First-principles data

third intermediate in the aqueous cleavage of the Ta-N bond of TaO(OH)2-NHTaO(OH)2 (a cluster model of the oxidised surface of a nitride of Ta) by HO2⁻ (keeping its O-O bond), 3 further explicit waters, etchant at 1 mol/L, a path on which the metal first binds the new group; at this point: with the bond whole and a new group other than water on the metal / B3LYP-D4/C-PCM / interatomic distance r(Ta-N) for the bond to the departing group 2.260 Å
Zn_Al defect near the interface between amorphous Al$_2$O$_3$ and the amorphous InGa$_3$Zn$_2$O$_8$ beneath it, 0.2 Å from interface 1 in a-InGa$_3$Zn$_2$O$_8$, coordinated by 5 O / HSE06 (remark: one site in one model; a metastable level; involves a charge at which the stack's own anions bond to each other; this method missed its lab check) / thermodynamic charge-state transition energy (+1/0) measured from the valence band top of amorphous InGa$_3$Zn$_2$O$_8$ 1.27 eV / separation between the amorphous InGa$_3$Zn$_2$O$_8$ conduction-band edge and the +1/0 trap level, E$_C$ − E$_t$ 1.59 eV / thermodynamic charge-state transition energy (+1/0) measured from the valence band top of amorphous Al$_2$O$_3$ 1.01 eV / separation between the amorphous Al$_2$O$_3$ conduction-band edge and the +1/0 trap level, E$_C$ − E$_t$ 4.42 eV
interstitial O in amorphous InGaZnO4 of low density (5.53 g/cm³), charge -1, with O bonded to Zn at 1.92 Å, Ga at 2.03 Å, In at 2.62 Å / r2SCAN (remark: a learned potential made the glass) / Bader charge of that O -0.83 e
H adatom on Cl-precovered, Si-terminated NbSi$_2$(10-12) (5.2 Cl/nm²), A = 1.53 nm² / r2SCAN+rVV10//rev-vdW-DF2 (remark: the same calculation in rev-vdW-DF2 missed its lab check on clean surfaces) / H$_2$(g)-referenced formation energy -0.21 eV / coverage-induced change in adsorption energy from the clean surface (positive if weaker) 0.33 eV
AlH(CH3) adsorbed on Al-terminated Al3Ta(110) precovered with 5.7 I per nm², 1.4 nm² cell / rev-vdW-DF2 (remark: the layer rearranges into a higher form than its reference, and a lower one may exist; an adsorbed state may be short-lived) / shortest bond from adsorbate Al to surface Al 2.74 Å / shortest adsorbate-to-substrate Al–Ta bond distance 2.90 Å / shortest adsorbate-to-substrate H–Ta bond distance 1.85 Å / shortest adsorbate-to-substrate H–Al bond distance 1.99 Å / d(Al–C) in the adsorbate 1.99 Å / longest carbon-hydrogen bond length in the adsorbate 1.11 Å
amorphous indium-gallium oxide (3:1 In:Ga), In atom (bonded to 6 O; 3.62 Å from the defect) at interstitial H (charge +1; as a hydroxyl; nearest metals In at 2.5 Å, In at 2.7 Å, In at 2.9 Å, In at 3.0 Å and In at 3.1 Å) / r2SCAN (remark: not checked against measurements; a learned potential made the glass; without the cell's charged background, about 0.2 eV higher per unit of positive charge; with the core hole its sign may differ) / initial-state contribution to the In 1s binding energy shift from the average over In atoms in the defect-free film 0.11 eV / In 1s binding energy shift in the initial-state approximation, relative to the same atom without the defect 0.06 eV
monoclinic HfO$_2$ [P2$_1$/c], carbon–scandium complex (C$_{\mathrm{O}}$–Sc$_{\mathrm{Hf}}$), charge +1, spin 1, on the O site with 3 Hf at a mean 2.08 Å, about C1 symmetry, nucleus: C with 1 O at 1.32 Å, 1 Sc at 2.31 Å and 2 Hf at 2.45 to 2.46 Å, part of the defect and with the most spin / r2SCAN on HSE06 geometries (remark: the ground state is unsure; in a test radical the isotropic part was over 25% off the all-electron value) / isotropic HFCC for ¹³C 102 MHz / axial component b of the carbon-13 hyperfine tensor (A∥ = a + 2b) -32.1 MHz
(0001) face of AlN with 0.75 F per topmost Al atom, etch step *AlF + HF(g) → *AlF-F + H (on 1 N) (HF splitting its H-F bond), at a site with one Al that starts bonded to F at 1.67, N at 1.91, N at 1.93 and N at 1.93 Å, 1.00 nm² cell / RPBE//r2SCAN+rVV10 (remark: not checked against measurements; other bonds change too; the polar slab has an unscreened field) / energy change for the same dissociation from isolated reactants to the lowest-energy product found, in any bonding arrangement -0.63 eV
amorphous indium-gallium oxide (1:2 In:Ga), O atom (bonded to 2 In and 1 Ga at 1.91 to 2.15 Å) (the higher in coupling of 2 such), pristine, quenched model 3 / HSE06 on r2SCAN geometries (remark: such values missed their lab check; a learned potential made the glass) / ¹⁷O QCC (C_Q) 4.84 MHz
Ag at the Mo(110)/α-quartz SiO$_2$(0001) coincidence interface with O-terminated SiO$_2$, one solute per 1.19 nm² of interface, lattice-matched at 17:6 surface cells with a 4.7° twist, mismatch strain of -0.9% and -4.3% taken up by SiO$_2$ / RPBE (remark: the same calculation in r2SCAN missed its lab check; an idealized interface, with no sites tried inside the SiO2; the partner has distorted; the conductor would break within itself first; the fracture surfaces are metastable; the bare oxygen-rich face may have a lower form) / change in Griffith work of interfacial separation per solute atom (Rice-Wang, negative if embrittling), solute on the molybdenum fracture surface -1.54 eV
bare Mo(110), band of the up-and-down vibration of H bonded to three Mo (mixed with the in-plane vibration of H bonded to three Mo; the higher in wavenumber of 2 such; one mode per cell) at the reacting site after the step SiH3* → SiH2* + H* (earlier: SiH4 dissociates at its bond to H), 1.1 nm² cell / r2SCAN+rVV10 (remark: the product may have lower forms) / contribution of the assigned motion to the band 65 %
amorphous Ga2O3, Ga atom (bonded to 4 O; 3.02 Å from the defect) at an O vacancy (charge +2; the missing O was bonded to 3 Ga; nearest metals Ga at 2.2 Å, Ga at 2.5 Å, Ga at 2.5 Å, Ga at 3.0 Å and Ga at 3.6 Å) / r2SCAN (remark: such values missed their lab check; a learned potential made the glass) / ⁷¹Ga quadrupole coupling constant (C_Q) -14.4 MHz / asymmetry parameter η of the electric field gradient tensor 0.38